Simulation summary

| Crystal | Symmetry | Case | Theory | CBM depth below vacuum [eV] |
|---|---|---|---|---|
| (0001) C40 CrSi2 surface | - | slab thickness = 10.5 Å | hybrid DFT (HSE06) | 3.8 |
| (11-20) Bi1 K1 S2 surface | R-3m | slab thickness = 12.3 Å | RPBE | 2.5 |